[PET-OMat-S (machine-learned potential)] EuIr3B2 (space group P6/mmm): c44 = 124.4 GPa, Poisson's ratio (Voigt–Reuss–Hill average) = 0.266, polycrystalline P-wave velocity = 5.100 km/s, polycrystalline transverse sound velocity = 2.881 km/s, Debye temperature from elastic constants = 398.2 K
[r²SCAN] Mg3CdS4 (space group P-43m): highest zone-center phonon frequency of the computed cell = 339.9 1/cm
[HSE06] ZnO (space group P3m1), +2.4% biaxial strain parallel to (0001): lowest Γ-point phonon frequency excluding acoustic modes (imaginary reported as negative) = 63.46 1/cm
[PET-MAD-S 1.6 (machine-learned potential)] TiV2Ru (space group F-43m), pressurized to 9 GPa: volume per atom = 13.3 A^3/atom
[HISS] PbCdSn2Se4 (space group P2/m), -0.8% biaxial strain parallel to (001): volume per atom = 26.3 A^3/atom
[PBEsol] Cs2HfSe3 (space group Cmcm) (remark: doubtful): hole effective mass (harmonic mean over directions) = 0.428 m0
[r²SCAN] FrBe2BO3F2 (space group R32): static εr = 5.1
[PET-OMat-S (machine-learned potential)] La3Bi6SbAs2 (space group C2/m), -0.5% biaxial strain parallel to (010) (remark: doubtful: it relaxed to a cell whose proportions differ from the given one's by over 8%): volume per atom = 29.6 A^3/atom
[HISS] HfPt2Se5Te (space group P3m1): calculated lowest direct bandgap = 1.432 eV
[MACE-MPA-0 (machine-learned potential)] rock-salt CdS (space group Fm-3m), +3% biaxial strain in the (111) plane: strain energy = 12.72 meV/atom, mean in-plane stress (negative in compression) = 3.155 GPa
[r2SCAN-L] Ti3Co (space group Immm): volume per atom = 14.8 A^3/atom
[HSE06] NiGe (space group P4/nmm), -1.5% biaxial strain parallel to (110): lowest Γ-point phonon frequency excluding acoustic modes (imaginary reported as negative) = 122.5 1/cm
[LDA] Mg2LaNbO6 (space group R3): calculated band gap = 3.59 eV
[LDA] Ni2AgGa (space group I4/mmm) (remark: doubtful: it includes the strain energy of another functional's geometry): ΔHf = -0.13 eV atom⁻¹
[LDA] TiSn2Se6 (space group P-31m), in the unit cell of TiSn2S6: density of electronic states g(E) within roughly 0.2 eV on either side of the Fermi level = 0.428 states/eV per atom
[r²SCAN] Ni6In2N (space group Fm-3m): ΔHf = -0.11 eV atom⁻¹
[SOGGA] TiNi5 (space group Cmmm), -2% uniaxial deformation along [001]: density of electronic states g(E) within roughly 0.2 eV on either side of the Fermi level = 1.037 states/eV per atom, strain energy = 2.279 meV/atom, stress along the uniaxial loading direction (positive for tension) = -3.200 GPa
[LDA] HfTiSi (space group P4/nmm), under uniaxial strain of +2.4% in the [110] direction, other dimensions fixed: calculated band gap = 0.00 eV
[HSE06+D3] TiP2O6F2 (space group P-3m1) (remark: without LO-TO splitting): highest optical phonon frequency at Γ = 1187 1/cm
[SCAN] Cs2K2CdP2 (space group R-3m): ΔHf = -0.45 eV atom⁻¹
[HSE06] TiTaC (space group I41md): density of electronic states g(E) within roughly 0.4 eV on either side of the Fermi level = 0.414 states/eV per atom
[HSE06] MoPd8 (space group I4/mmm): ΔHf = -0.14 eV atom⁻¹
[SOGGA] YHfGa6 (space group P4/mmm) (remark: doubtful): density of electronic states g(E) within roughly 0.2 eV on either side of the Fermi level = 0.258 states/eV per atom
[r²SCAN] Be4Zn4S5Se3 (space group R3m): lowest Γ-point phonon frequency excluding acoustic modes (imaginary reported as negative) = 36.62 1/cm, orientation-averaged phonon thermal conductivity at 300 K = 17.70 W/m·K, in-plane (⊥ c) lattice thermal conductivity at 300 K = 20.60 W/m·K, κL along the c axis at 300 K = 11.90 W/m·K, direction-averaged lattice contribution to the thermal conductivity at 300 K with every element isotopically pure = 18.97 W/m·K
[Tersoff (force field)] Ge3Si5 (space group R3m), -1.6% uniaxial deformation along [0001]: lowest Γ-point phonon frequency excluding acoustic modes (imaginary reported as negative) = 77.08 1/cm
[MACE-MPA-0 (machine-learned potential)] CoCuGa2 (space group I-4m2): compression modulus = 133 GPa
[LDA] Cu2AlGaSTe3 (space group P1): hole effective mass (harmonic mean over directions) = 0.218 m0
[PBEsol] Zr2PtAl3 (space group P3m1): volume per atom = 17.8 A^3/atom
[DD-PBE0] YSc2In2N5 (space group Cm), +4.5% biaxial strain parallel to (001): calculated lowest direct bandgap = 2.166 eV
[r²SCAN] Sn3S2Se4 (space group P-3m1) (remark: doubtful: it includes the strain energy of another functional's geometry): ΔHf = -0.44 eV atom⁻¹
[LDA (VWN)] YCo2P2 (space group I4/mmm), -2.4% biaxial strain parallel to (100): density of electronic states g(E) within roughly 0.2 eV on either side of the Fermi level = 0.587 states/eV per atom, DOS spin polarization near EF = -19.42 %, maximum site-projected spin moment = 0.561 μ_B
[PBEsol] CsScC2S6 (space group R-3): electron band mass = 0.69 m0